Calculated properties

cubic Mg₃MnSe₄ in P4̄3m by r²SCAN+rVV10 -> hydrostatic pressure coefficient of the energy gap 59.8 meV/GPa, calculated V(dE_g/dV) -3.11 eV, calculated derivative of the smallest direct gap with respect to ln V -3.22 eV, d ln M/d ln V 0.03, modulus of hydrostatic compression 52.0 GPa
orthorhombic dicesium trisulfide in Cmc2₁ by r²SCAN+rVV10 -> hydrostatic pressure coefficient of the energy gap 5.2 meV/GPa, calculated V(dE_g/dV) -0.08 eV, calculated derivative of the smallest direct gap with respect to ln V -0.14 eV, modulus of hydrostatic compression 15.3 GPa
CaMg6MnO8 in P4/mmm by r²SCAN+U -> hydrostatic pressure coefficient of the energy gap 26.6 meV/GPa, calculated V(dE_g/dV) -4.08 eV, d ln M/d ln V 0.09, modulus of hydrostatic compression 153 GPa
triclinic C₃H₁₀ClN₃S in P1̄ by r²SCAN+rVV10 -> hydrostatic pressure coefficient of the energy gap 1.3 meV/GPa, calculated V(dE_g/dV) -0.02 eV, calculated derivative of the smallest direct gap with respect to ln V 0.12 eV, modulus of hydrostatic compression 17.9 GPa
monoclinic FeSbF₄ in C2/m by r²SCAN+U -> hydrostatic pressure coefficient of the energy gap -7.4 meV/GPa, calculated V(dE_g/dV) 0.13 eV, calculated derivative of the smallest direct gap with respect to ln V 0.13 eV, d ln M/d ln V 0.03, modulus of hydrostatic compression 17.2 GPa
Li2PdO2 in Immm by DFT-r2SCAN -> hydrostatic pressure coefficient of the energy gap 16.3 meV/GPa, calculated V(dE_g/dV) -1.60 eV, calculated derivative of the smallest direct gap with respect to ln V -1.53 eV, modulus of hydrostatic compression 98.1 GPa
triclinic La₂Te₄SO₁₄ in P1̄ by DFT-r2SCAN -> hydrostatic pressure coefficient of the energy gap 19.2 meV/GPa, calculated V(dE_g/dV) -0.76 eV, modulus of hydrostatic compression 39.8 GPa
orthorhombic Pr(HPO₃)(H₂PO₂)·2H₂O in P2₁2₁2₁ by r²SCAN+rVV10 (remark: 4f levels left out) -> hydrostatic pressure coefficient of the energy gap 172 meV/GPa, calculated V(dE_g/dV) -3.50 eV, calculated derivative of the smallest direct gap with respect to ln V -3.26 eV, modulus of hydrostatic compression 20.3 GPa
orthorhombic Ba₄GeSiS₈ in Pmc2₁ by r²SCAN+rVV10 -> hydrostatic pressure coefficient of the energy gap -3.2 meV/GPa, calculated V(dE_g/dV) 0.12 eV, calculated derivative of the smallest direct gap with respect to ln V 0.17 eV, modulus of hydrostatic compression 38.8 GPa
orthorhombic LiMgVO₄ in Cmcm by DFT-r2SCAN -> hydrostatic pressure coefficient of the energy gap -13.8 meV/GPa, calculated V(dE_g/dV) 1.44 eV, calculated derivative of the smallest direct gap with respect to ln V 0.76 eV, modulus of hydrostatic compression 104 GPa
tetragonal tungsten oxytrichloride in P4₂/mnm by r²SCAN+U+rVV10 -> hydrostatic pressure coefficient of the energy gap -58.0 meV/GPa, calculated V(dE_g/dV) 0.93 eV, calculated derivative of the smallest direct gap with respect to ln V 0.75 eV, d ln M/d ln V 0.08, modulus of hydrostatic compression 16.0 GPa
C7H8Cl2O4 in C2 by r²SCAN+rVV10 -> hydrostatic pressure coefficient of the energy gap -54.4 meV/GPa, calculated V(dE_g/dV) 0.57 eV, calculated derivative of the smallest direct gap with respect to ln V 0.55 eV, modulus of hydrostatic compression 10.5 GPa